HSE06 gives the (11-20) Mg₂Cd₃S₃Te₂ surface (#160) (6.4 Å film) a calculated band gap of 2.6 eV.

r²SCAN gives Ru2RhAl3 (P4/mmm) a density of states within about 0.2 eV of the Fermi level of 0.603 states/eV per atom.

HSE06 gives K substituting for Cs (K_Cs) (next to 1 Bi, 4 Cs, 3 Rb and 3 Sb) in Cs₄Rb₂SbBi (#187) (1 in 16) (remark: doubtful: it includes the strain energy of another functional's geometry) a substitution energy of 0.1 eV.

HSE06 predicts that the (10-10) Nb₂Co₃Al surface (#194) (4.2 Å film) has a calculated band gap of 0.0 eV.

vdW-DF3-opt2 gives I substituting for S (site 1 of 3) in TiS3 (P21/m) (16.7% I) a calculated gap between filled and empty levels of 0.000 eV.

r²SCAN gives a neutral Au vacancy in AuSnSb (P3m1) (27-atom cell) a density of states within about 0.4 eV of the Fermi level of 0.510 states/eV per atom.

HSE06 predicts that a (001) film of Ba4PbAt4 (about 11 Å thick (on the ordered crystal's own axes), with Br for the outermost At) has a calculated smallest direct gap of 0.986 eV.

BEEF-vdW predicts that Ta substituting for Ti in TiNb2 (I4/mmm) (1 in 9) has a substitution energy of -0.1 eV.

r²SCAN predicts that the (100) Mg₅LaY₂ surface (#139) (10.6 Å film) has a density of states within about 0.2 eV of the Fermi level of 1.077 states/eV per atom.

MS1 gives RbLi₂Br₂Cl (#44) a calculated band gap of 5.6 eV.

HSE06 gives a neutral In-on-Zn antisite (In_Zn) (site 2 of 3) in La₂Pt₃Zn₄In (#115) (30-atom cell) a density of states within about 0.4 eV of the Fermi level of 0.469 states/eV per atom.

r²SCAN predicts that InMn₂GaO₆ (#146) has a largest spin moment on one atom of 4.123 μB.

SevenNet-l3i5 (machine-learned potential) gives a neutral Pd vacancy (V_Pd) (10-fold site) in Pd₆Sn₂P (#157) (27-atom cell, from the pure elements) a formation energy of 0.8 eV.

PBEsol gives Ba substituting for Ca (Ba_Ca) (next to 1 Ca, 12 Pt and 3 Sr) in SrCa₃Pt₈ (#8) (1 in 9) a substitution energy of 0.5 eV.

PBEsol gives neutral interstitial S (Sᵢ) in Cd₅ZnS₂Se₄ (#8) (36-atom cell, from the pure elements) a formation energy of 1.0 eV.

HSE06 predicts that the (110) ScIrCoSn surface (#216) (6.7 Å film) has a calculated band gap of 0.0 eV.

r2SCAN+SOC gives the (11-20) CdInSbS surface (#160) (8.8 Å film) an ionization energy of 5.3 eV.

AM05 predicts that a neutral W vacancy (V_W) (site 1 of 2) in TiNbW₄N₆ (#25) (48-atom cell, from the pure elements) (remark: doubtful: it includes the strain energy of another functional's geometry) has a formation energy of -1.0 eV.

r²SCAN predicts that the (010) VAu surface (#11) (8.2 Å film) has a mean distance to the nearest neighbour of 2.454 Å, a distance between the film's outermost nuclei of 9.056 Å and a shortest distance between two atoms of 2.140 Å.

r2SCAN+SOC predicts that the (10-10) MgLaCu₂Ga₂ surface (#164) (11.0 Å film) has a work function of 4.3 eV.

HSE06 gives a neutral Al vacancy (next to 5 Al, 5 Co and 4 Ru) in RuCo3CuAl3 (P4mm) (32-atom cell) a density of states within about 0.4 eV of the Fermi level of 0.271 states/eV per atom, a spin polarisation near the Fermi level of 4.46 %, a net spin moment of the cell of 20.94 μB and a largest spin moment on one atom of 2.279 μB.

PBEsol predicts that Mg₄SnSeS₂Te₂ (#6) (remark: doubtful) has an electron effective mass of 0.28 electron masses.

TM gives Pb substituting for Sn (next to 6 Sn) in Ba3Sn8Bi (P3m1) (4.17% Pb) a density of states within about 0.4 eV of the Fermi level of 0.468 states/eV per atom.

PBEsol predicts that the (100) surface of Co2NiAl (I-4m2) (5.4 Å film) has a work function of 4.8 eV.

PET-OMAD-S+D3(BJ) (machine-learned potential) predicts that the (100) Ga₃NPAs surface (#44) (3.7 Å film) has a surface energy of 0.9 J/m².

HSE06 gives the (311) L12 Ni₃Fe surface (#221) (6.3 Å film) (remark: doubtful: the run may have ended in a false, metastable or unconverged electronic or spin state) a magnetic moment of 1.5 μB per atom.

HSE06 gives Mn substituting for Cd (Mn_Cd) (site 1 of 5) in Cd₅HgS₃Se₃ (#156) (1 in 15) a calculated widest gap near the Fermi level of 1.063 eV, a calculated gap between filled and empty levels of 1.063 eV, a net spin moment of the cell of 5 μB and a largest spin moment on one atom of 4.497 μB.

r²SCAN predicts that the (11-20) YAgAl₄Ge₂ surface (#166) (10.5 Å film) has a density of states within about 0.2 eV of the Fermi level of 0.354 states/eV per atom.

r2SCAN+rVV10 predicts that Ta2MoPd (P4/mmm) has a density of states within about 0.4 eV of the Fermi level of 0.767 states/eV per atom.

r²SCAN predicts that a neutral Ni vacancy (site 1 of 4) in TaNi9Sb2 (P4/mmm) (48-atom cell) has a mean outward shift of the defect site's first shell of neighbours of -0.018 Å and a largest shift of a host atom of 0.064 Å.

r²SCAN gives the (11-20) double perovskite La₂FeCoO₆ surface (#148) (10.9 Å film) a magnetic moment of 0.6 μB per atom.

r²SCAN gives B substituting for C (next to 3 Ti and 3 V) in Ti4VAl2C3 (R-3m) (1 in 12) a density of states within about 0.4 eV of the Fermi level of 0.364 states/eV per atom.